First-principles data

Crystal & Symmetry & Case & expt. & Theory & Result \\
\hline
β-BeO & - & +1.5% equibiaxial strain in (110) & unstrained BeO (P63mc): band gap = 10.6 eV & r2SCAN0 & calculated bandgap energy 10.11 eV \\
AgH$_{3}$NI & P2$_{1}$/m, #11 & - & - & r²SCAN & density ρ 4.252 g/cm3; average nearest-neighbor distance 1.502 Å; lattice parameter a 4.494 Å; cell parameter along the b axis 6.176 Å; length of lattice vector c 7.131 Å; ∠(a, c) of the conventional cell 96.37 degrees \\
TlHI$_{2}$ & C2/c, #15 & - & - & TASK & calculated bandgap energy 4.57 eV \\
Ba$_{3}$As$_{2}$Bi & P$\bar{6}$2m, #189 & - & - & PET-OMAD-S+D3(BJ) (machine-learned potential) & average volume per atom 36.1 Å³ per atom \\
BaPdAgZn & R3m, #160 & - & - & r²SCAN & average volume per atom 24.8 Å³ per atom \\
V5RuSi2 & P-4m2 & on the lattice of V5RuGe2 & - & PBEsol & density of electronic states g(E) within roughly 0.2 eV on either side of the Fermi level 0.530 states/eV per atom \\
MgO & P42/mnm & -1% uniaxial strain along [110] & unstrained MgO (periclase, Fm-3m): density = 3.58 g/cm³ (298 K) & r²SCAN & lattice parameter a 5.462 Å; length of lattice vector c 3.278 Å; density ρ 2.737 g/cm3; average nearest-neighbor distance 1.947 Å; minimum first-shell distance around Mg 1.944 Å; d$_{max}$ from Mg to its first coordination shell 1.989 Å \\
TiAuAl & F$\bar{4}$3m, #216 & - & - & mTASK & electron effective mass m* 0.81 m_0 \\